wurtzite CdSe, As_i defect by HSE06 (remark: this charge state isn't settled) → shortest As–Se separation, defect charge +3 2.46 angstrom, shortest As–Cd separation, defect charge +1 2.46 angstrom, shortest As–Se separation, defect charge 0 2.39 angstrom, shortest As–Se separation, defect charge -1 2.39 angstrom